DFT results

With HSE06, we obtain for ruthenium incorporated on the zirconium sublattice in monoclinic zirconia (charge +1, spin 3/2, about C1 symmetry, nucleus: Ru with 6 O at 1.87 to 2.06 Å, part of the defect and with the most spin) (remark: transition-metal guests' couplings missed their lab check; the orbital term is left out, and may be large) a ¹⁰¹Ru Fermi-contact hyperfine parameter of 68.7 MHz and an axial component b of the ¹⁰¹Ru hyperfine tensor (A∥ = A_iso + 2b) of -2.07 MHz.